Computed values

crystal, space group, functional, result, experimental value
Ru2Si, Pnma, r2SCAN, ρ 9.81 g cm⁻³; signed distance to the hull of all other phases (positive above) 39 meV atom⁻¹; cohesive energy 6.15 eV/atom; electronic density of states at the Fermi level N(EF) 0.73 per eV per atom, density = 9.749 g/cm³ (X-ray)
PdBeLiBr5, P2_1/m, r²SCAN+rVV10, formation enthalpy -0.97 eV/atom, -